Computed values

## missing O atom with H added, near the boundary of amorphous HfO2 on amorphous InGaZn4O7, 5.4 Å deep in a-HfO2, measured from interface 1
r²SCAN results
remark: one site in one model; the defect moves or rebonds away from this site; a lower structure may be missing; the passivant doesn't stay bonded at the defect; not checked against measurements
binding energy relative to interstitial H 4.7 Å into amorphous HfO2, bound positive, Fermi level at the amorphous InGaZn4O7 valence band edge: -0.44 eV
H dissociation energy to interstitial H 4.7 Å into a-HfO2, EF at mid-gap of a-InGaZn4O7: -0.44 eV
binding energy (positive if bound) relative to interstitial H 4.7 Å into the amorphous HfO2, Fermi level at the CBM of amorphous InGaZn4O7: -0.44 eV

## a-Ga2O3, Ga atom (bonded to 5 O; 3.88 Å from the defect) at an O vacancy (charge +2; the missing O was bonded to 3 Ga; nearest metals Ga at 2.2 Å, Ga at 2.3 Å, Ga at 2.7 Å, Ga at 3.3 Å and Ga at 3.8 Å)
LAK on r2SCAN geometries results
remark: such values missed their lab check; a learned potential made the glass
C_Q(⁷¹Ga): 18.6 MHz

## NH2- and NH-terminated a-Si3N4 (rearranged structure), one impact of a neutral 15 eV Ar atom, incident along the normal, aimed at a point 0.1 Å from the middle of the widest gap between the top atoms, on a line that passes 1.87 Å from H 2.1 Å below the top and 0.54 Å from N 3.1 Å below the top, slab at 0 K
PBEsol molecular dynamics results
remark: not checked against measurements; one trajectory, not a mean; a learned potential made the glass
Ar kinetic energy after reflection: 2.21 eV
fraction of incident energy retained by the reflected Ar: 14.7 %

## CuAu-type InGaAs2, aluminum diffusing interstitially, an ordered alloy, path: the lowest for long-range travel within one plane, charge +3
GGA-PBEsol results
remark: not checked against measurements
lowest eigenvalue of the saddle-point elastic dipole tensor relative to the orientation-averaged ground state (positive for lattice expansion): -3.3 eV
intermediate principal value of the saddle-point elastic dipole tensor relative to the orientation-averaged ground state (positive = expansive): -2.8 eV
highest principal value of the activation elastic dipole tensor (saddle point minus orientation-averaged ground state, positive for expansion): -2.2 eV

## W(110), with half a layer of O in threefold hollows (2×1) versus amorphous HfO2 with 6.7 OH per nm², initial uptake of tetrakis(dimethylamido)hafnium with no inhibitor, precursor at 10 Pa
transition-state theory on r2SCAN+rVV10 (no better than guessing on published processes) results
remark: this method missed its lab check on sticking probabilities; first steps on ideal surfaces, not a film's selectivity; one patch of a glass that a learned potential made; this approach missed its lab check on selectivity; uptake on O-covered W may be too high
log10 of the uptake rate on O-covered W over that on HfO2 (150 °C): 0.0
log10 of the uptake rate on O-covered W over that on HfO2 (250 °C): 0.0
log10 of the uptake rate on O-covered W over that on HfO2 (350 °C): 0.0

## polar dissociation of an isolated CF3CHFCHF2 molecule to CF3CHFCHF⁺ and F⁻ by electron impact, parent molecule: 1,1,1,2,3,3-hexafluoropropane
CCSD(T)//ωB97X-D3(BJ) results
remark: not checked against measurements
thermodynamic threshold energy at 0 K: 10.68 eV

## initially unpassivated nickel (100) surface with sulfur adsorbed to an areal density of 8.3 atoms/nm², removal of one surface atom as Ni(g), periodic surface cell, 0.96 nm² in area
RPBE//r2SCAN+rVV10 results
remark: not checked against measurements; an upper bound; its electronic state is in doubt
E_removal (easiest site found, any ligands from the surface): 5.20 eV

## Cu2O(100) with 5.6 bridging OH per nm² (a model of copper's native oxide), bis(ethylcyclopentadienyl)ruthenium adsorbed on a full inhibitor layer of acetic acid (bound by AcOH + OH* → C2H3O2* + H2O; 5.6 per nm²), less one molecule per cell,, 1.43 nm² cell, gas at 10 Pa
transition-state theory on HSE06-D3(BJ)//r2SCAN+rVV10 results
remark: not checked against measurements; with estimated vibrations
base-10 logarithm of the equilibrium fractional coverage of the intact adsorbate at 250 °C, without reactions: -7.5

## aqueous conversion of [Fe(NH3)2(H2O)4]²⁺ (octahedral, quintet) to [Fe(NH3)2(H2O)3]²⁺ (trigonal bipyramidal, quintet), reaction balanced with liquid water
ωB97M-V/SMD//B3LYP-D4 with no outer waters results
remark: not checked against measurements
standard Gibbs free energy change at 25 °C: 8.9 kJ mol⁻¹

## wurtzite AlN (P63mc), Pd on Al's site, neutral, 3 unpaired electrons, 1e20 defects/cm³, 300 K, relaxation-time approximation
HSE06 (partly with r2SCAN force constants) + T-matrix and Boltzmann transport results
remark: the same calculation in r2SCAN missed its lab check; leaves out scattering by the defect's spin or reorientation
phonon frequency at 50% thermal conductivity accumulation: 6.1 THz
phonon mean-free-path threshold below which 50% of heat conduction occurs: 66 nm

## H-terminated Ge(001)-(2×1) except at the reaction site, reaction Ge2H6(g) → GeH3* + GeH3* (dissociative adsorption; GeH3 goes to the Ge atom and GeH3 to the Si atom) at the two atoms of one dimer (bare Ge and bare Si), slab model with a 2.56 nm² lateral cell
transition-state theory on HSE06-D3(BJ)//r2SCAN+rVV10 results
remark: r2SCAN+rVV10 missed its lab check on barriers
log10 r (r in s⁻¹ per free site), from the gas phase at 1 Torr and 300 °C: 0.4
log10 r (r in s⁻¹ per free site), from the gas phase at 1 Torr and 400 °C: 0.6
log10 r (r in s⁻¹ per free site), from the gas phase at 1 Torr and 500 °C: 0.7
log10[k(300 °C)/s⁻¹], starting from the adsorbed state: 5.2
log10[k(400 °C)/s⁻¹], starting from the adsorbed state: 6.2
log10[k(500 °C)/s⁻¹], starting from the adsorbed state: 7.0

## two H trapped at one O vacancy in amorphous In–Ga–Zn–O with an In:Ga:Zn cation ratio of 1:3:2, site average
DD-PBE0 + transition-state theory with r2SCAN prefactors results
remark: a learned potential made the glass; not checked against measurements
log10 of the lowest-barrier reaction rate (per second) from two H on metals to H2 at 100 °C in charge state 0: -5.3
log10 of the lowest-barrier reaction rate (per second) from two H on metals to H2 at 250 °C in charge state 0: 0.1
log10 of the lowest-barrier reaction rate (per second) from two H on metals to H2 at 400 °C in charge state 0: 3.2